According to HSE06+BSE, CS2 (space group R-3c) has an electron–hole binding energy of the lowest direct excitonic state of 3.058 eV.

According to PBEsol+DMFT, Lu3TiO (space group P4/mmm) (lattice parameters set to Gd3TiO values) has a computed electronic band gap of 0.00 eV.

At the DFT (PBEsol) level, pyrite PtN2 (uniaxial strain ∥ [001]: +1%) shows a mean atomic volume of 9.3 Å³ per atom.

According to BLYP, AgAu3In4O8 (space group R-3m) (remark: doubtful: it includes the strain energy of another functional's geometry) has a heat of formation of -1.03 eV atom⁻¹.

According to SevenNet-0 (machine-learned potential), Fe2MnB2 (space group P4/mbm) (remark: doubtful: it relaxed to a cell whose proportions differ from the given one's by over 8%) has a VRH shear modulus G of 105.2 GPa, a modulus of elasticity (Hill average) of 275.6 GPa, an elastic stiffness constant C11 of 352.0 GPa, an elastic stiffness constant C12 of 187.2 GPa, an elastic stiffness constant C13 of 187.4 GPa and an elastic stiffness constant C33 of 339.7 GPa.

According to HSE06+D3, SiBr4 (space group I-43m) (at a pressure of 0.5 GPa) (remark: doubtful: two programs disagree under rev-vdW-DF2) has a volume strain ε_V of -11.19 %.

According to r2SCAN meta-GGA, TiOF (space group P4_12_12) (lattice parameters set to VOF values) (remark: doubtful: the gap is so narrow that the bands may be crossed or inverted) has a computed electronic band gap of 0.14 eV.

According to DFT (PBEsol), MgPb3S2Se2 (space group R3m) has a heat of formation of -0.71 eV atom⁻¹.